1. SnCd3SSe3 (space group I4mm, tetragonal): SCAN DOS near EF (about ±0.2 eV) 0.128 states/eV per atom
2. Ta4ZnSnC2 (space group P-6m2, hexagonal): DFT-PBEsol DOS near EF (about ±0.2 eV) 0.505 states/eV per atom